Calculated properties

[LDA on r2SCAN+rVV10 geometries] a free-standing (110) film of 6 cation layers cut from tetragonal (P42/nmc) Hf0.5Zr0.5O2, indexed on a 3.6 × 3.6 × 5.2 Å cell, Hf and Zr in alternate planes, at +1.5% biaxial strain, bare, held to its symmetry (remark: not checked against measurements; keeps its phase only while its symmetry is held): surface energy γ (mean of both faces, relative to the equally strained crystal) = 2.3 J/m², energy with respect to strain-free monoclinic bulk (P21/c) = 767.9 meV per cation, magnitude of the vacuum-level step across the film = 0.00 eV
[PBEsol on r2SCAN+rVV10 geometries] (2̄01) slab in vacuum with 6 cation layers cleaved from bulk θ-Al₂O₃ (space group C2/m), Miller indices referred to a 11.8 × 2.9 × 5.6 Å cell, clean surface (remark: not checked against measurements): surface energy γ (mean of both faces) = 1.3 J/m², energy relative to the bulk α (corundum, R-3c) phase = 370.4 meV per cation, energy of the crystal that it was cut from relative to the bulk α (corundum, R-3c) phase = 94.7 meV per cation, magnitude of the vacuum-level step across the film = 0.00 eV